Calculated properties

| compound | space group | method | result |
|---|---|---|---|
| orthorhombic tridymite (SiO2) | C2221 | hybrid DFT (HSE06) | largest O–ligand distance in the first coordination shell 1.610 angstrom |
| Mg4PbP2As2 | P4/mmm | rSCAN | mean atomic volume 24.5 A^3/atom |